Calculated properties

Formula; System; Method; Remark; Result
Y-doped tetragonal (P42/nmc) Hf₀.₅Zr₀.₅O₂ with Y on 6.25% of cation sites and compensating vacancies on 1.56% of O sites; Hf₁₅Zr₁₅Y₂O₆₃ SQS supercell, one configuration, matched to the polar phase's (111) plane at 0% biaxial strain, own lowest-energy orientation; HSE06 on r2SCAN+rVV10 geometries; not checked against measurements; theoretical band gap (counting any defect levels) 5.8 eV
the reaction Ru(tmm)* → Ru* + tmm* on Ru(10-15); tmm: trimethylenemethane; RPBE//rev-vdW-DF2; the saddle is mainly another motion than the bond's breaking; activation energy (Ea) relative to the adsorbed reactant state 0.49 eV